DFT results

With HSE06 on r²SCAN geometries, we obtain for an O atom (neighbours In at 2.09 Å (which has 6 O), In at 2.11 Å (3 O), In at 2.12 Å (5 O); 3.29 Å from the defect) at an O vacancy holding one H (charge 0; as H on metal; the missing O was bonded to 1 In and 2 Zn; nearest metals Zn at 1.6 Å, Zn at 2.0 Å, In at 2.1 Å, Zn at 3.8 Å and In at 4.0 Å) in low-density amorphous InGaZnO<sub>4</sub> (5.24 g/cm³) (remark: a learned potential made the glass; it may ionize in a larger cell; this form is never the stable one in HSE06) a site-projected s spin magnetisation (PAW sphere) of 0.011 electrons and an on-site p spin magnetisation within the PAW radius of 0.052 electrons.